Q: What does Hartree-Fock give for KLi2Bi in Pmmn?
A: The volume is 32.0 Å³ per atom.

Q: What does r2SCAN+rVV10 give for Te2O2I7Br in P1?
A: The shear modulus (Hill average) is 5.32 GPa, the Young's modulus (Hill average) is 13.69 GPa and the Poisson's ratio (Hill average) is 0.287.

Task: estimate the r2SCAN+D3(BJ) result for Cu2InBS4 in I-4.
Answer: calculated band gap 1.58 eV

Q: What does LDA give for MgHgS2 in Cm?
A: The formation energy is -0.86 eV per atom.

Task: estimate the BLYP result for Sr2P in Pnnm.
Answer: volume 40.6 Å³ per atom

Q: What does r2SCAN give for InSc2N3 in I-4m2 (on the lattice of InGa2N3)?
A: The calculated band gap is 2.46 eV.

Task: estimate the HSE06 result for ZnSeF in C2 (+0.8% biaxial strain in the (001) plane).
Answer: calculated smallest direct gap 2.956 eV, energy relative to the unstrained cell 0.465 meV/atom and mean in-plane stress, positive in tension 0.405 GPa

Task: estimate the M05-2X result for SnGeO3 in R-3.
Answer: calculated band gap 5.17 eV